First-principles data

formula; space group; method; effective mass of electrons [m_e]
Mg2Zn2HfSnO8; C2/m; r²SCAN; 0.32